DFT results

IrGa/4H-SiC(000-1) metal-semiconductor junction / r2SCAN / specific interface energy γ_i: 1.00 J m-2